{"compound": "SrAu2Sn", "space_group": "R-3m, No. 166", "method": "SOGGA11", "formation enthalpy [eV atom⁻¹]": -0.56}
{"compound": "GeSi5C6", "space_group": "R3", "method": "DFT-PBEsol", "formation enthalpy [eV atom⁻¹]": -0.16}
{"compound": "La4Si3GeO14", "space_group": "Pm, No. 6", "method": "MACE-MPA-0 (machine-learned potential)", "formation enthalpy [eV atom⁻¹]": -3.23}
{"compound": "CaGa2S2Se2", "space_group": "Cccm, No. 66", "method": "DFT (r2SCAN)", "formation enthalpy [eV atom⁻¹]": -1.24}
{"compound": "BeCd3Se2Te2", "space_group": "Cmm2, No. 35", "method": "PET-OMat-S (machine-learned potential)", "formation enthalpy [eV atom⁻¹]": -0.51}
{"compound": "KAgTe", "space_group": "P4/nmm, No. 129", "method": "BEEF-vdW", "formation enthalpy [eV atom⁻¹]": -0.64}
{"compound": "V4ZnSnC2", "space_group": "P-6m2, No. 187", "method": "r²SCAN+SOC", "formation enthalpy [eV atom⁻¹]": -0.41}
{"compound": "VPd", "space_group": "Pmma, No. 51", "method": "rev-vdW-DF2", "formation enthalpy [eV atom⁻¹]": -0.19}